First-principles data

Within r²SCAN with HSE06 band edges, TiZn3 on AlN(0001) (remark: this method failed its lab check) is found to have an electron barrier of 2.65 eV and a hole barrier of 2.95 eV. a Pnma Ca2Si(011)/P21/m ZrS3(001) junction was studied in r²SCAN+rVV10, where its work of separation equals 1.62 J/m², its shortest distance across equals 2.66 Å and its interface dipole equals -2.64 eV. Ru(0001) bonded to graphite-structured C(0001) was studied in r²SCAN+rVV10 (remark: this method failed its lab check), where its work of separation equals 0.90 J/m², its work of adhesion (at most twice the metal's surface energy) equals 0.90 J/m² and its contact angle equals 136 degrees. F-43m BN(110) on top of Fm-3m GeTe(110) was studied in r²SCAN+rVV10 with HSE06 band edges, where its valence offset (film less substrate) equals -3.44 eV and its conduction offset (film less substrate) equals 2.07 eV.